Simulation summary

Zn3In2Te6 (R3) / r2SCAN+rVV10 / ω_max: 206 1/cm / frequency of the highest longitudinal optical (LO) mode at the Γ point: 206 1/cm / average phonon wavenumber: 116 1/cm / Debye temperature from the first moment of the phonon density of states: 223 K / maximum phonon gap width Δω_max: 16 1/cm / zero-point energy (ZPE): 21.6 meV per atom
FeTaTe3 (P2_1/m, #11) / r2SCAN+rVV10 (remark: may be too low, without LO-TO splitting) / ω_max: 269 1/cm
Na5Er4Si4O16F (I-4, #82) / r2SCAN / ω_max: 1044 1/cm / frequency of the highest longitudinal optical (LO) mode at the Γ point: 1041 1/cm / average phonon wavenumber: 392 1/cm / Debye temperature from the first moment of the phonon density of states: 751 K / maximum phonon gap width Δω_max: 286 1/cm / zero-point energy (ZPE): 72.8 meV per atom
Sr2Bi2O5 (P2_1/c, #14) / r2SCAN / ω_max: 640 1/cm / frequency of the highest longitudinal optical (LO) mode at the Γ point: 640 1/cm / average phonon wavenumber: 243 1/cm / Debye temperature from the first moment of the phonon density of states: 466 K / maximum phonon gap width Δω_max: 30 1/cm / zero-point energy (ZPE): 45.1 meV per atom
BaCuSi2P3 (P21/m) / r2SCAN / ω_max: 518 1/cm / average phonon wavenumber: 241 1/cm / Debye temperature from the first moment of the phonon density of states: 462 K / maximum phonon gap width Δω_max: 24 1/cm / zero-point energy (ZPE): 44.8 meV per atom / constant-volume specific heat capacity at 298 K: 0.434 J/(g K)
Li2B3O4F3 (P212121) / r2SCAN / ω_max: 1492 1/cm / average phonon wavenumber: 574 1/cm / Debye temperature from the first moment of the phonon density of states: 1101 K / maximum phonon gap width Δω_max: 112 1/cm / zero-point energy (ZPE): 106.7 meV per atom / constant-volume specific heat capacity at 298 K: 1.04 J/(g K)
calcium-ferrite-type CaCr2O4 / r2SCAN+U / ω_max: 709 1/cm / frequency of the highest longitudinal optical (LO) mode at the Γ point: 703 1/cm / average phonon wavenumber: 394 1/cm / Debye temperature from the first moment of the phonon density of states: 756 K / maximum phonon gap width Δω_max: 0 1/cm / zero-point energy (ZPE): 73.3 meV per atom
beta-MgPd3 (Pm-3m, #221) / r2SCAN / ω_max: 258 1/cm / average phonon wavenumber: 157 1/cm / Debye temperature from the first moment of the phonon density of states: 301 K / maximum phonon gap width Δω_max: 21 1/cm / zero-point energy (ZPE): 29.1 meV per atom / constant-volume specific heat capacity at 298 K: 0.275 J/(g K)
NbIr3 (Pm-3m, #221) / r2SCAN / ω_max: 245 1/cm / average phonon wavenumber: 155 1/cm / Debye temperature from the first moment of the phonon density of states: 298 K / maximum phonon gap width Δω_max: 0 1/cm / zero-point energy (ZPE): 28.9 meV per atom / constant-volume specific heat capacity at 298 K: 0.142 J/(g K)
CuFeAlO4 (P4_122, #91) / r2SCAN+U (remark: may be too low, without LO-TO splitting) / ω_max: 694 1/cm
Ba2CuAuO4 (P4/mmm, #123) / r2SCAN (remark: may be too low, without LO-TO splitting) / ω_max: 585 1/cm
stibivanite-2O (VSb2O5) / r2SCAN+U / ω_max: 1034 1/cm / frequency of the highest longitudinal optical (LO) mode at the Γ point: 1019 1/cm / average phonon wavenumber: 353 1/cm / Debye temperature from the first moment of the phonon density of states: 676 K / maximum phonon gap width Δω_max: 262 1/cm / zero-point energy (ZPE): 65.6 meV per atom
tungsten dinitride (P6_422, #181) / r2SCAN / ω_max: 1224 1/cm
Ag3SnCl8 (C222, #21) / r2SCAN+rVV10 (remark: may be too low, without LO-TO splitting) / ω_max: 315 1/cm
Ag2CdGeTe2Se2 (C2, #5) / r2SCAN+rVV10 / ω_max: 269 1/cm / frequency of the highest longitudinal optical (LO) mode at the Γ point: 269 1/cm / average phonon wavenumber: 117 1/cm / Debye temperature from the first moment of the phonon density of states: 225 K / maximum phonon gap width Δω_max: 39 1/cm / zero-point energy (ZPE): 21.8 meV per atom
V2O3F (Imma, #74) / r2SCAN+U / ω_max: 785 1/cm / frequency of the highest longitudinal optical (LO) mode at the Γ point: 760 1/cm / average phonon wavenumber: 379 1/cm / Debye temperature from the first moment of the phonon density of states: 728 K / maximum phonon gap width Δω_max: 0 1/cm / zero-point energy (ZPE): 70.5 meV per atom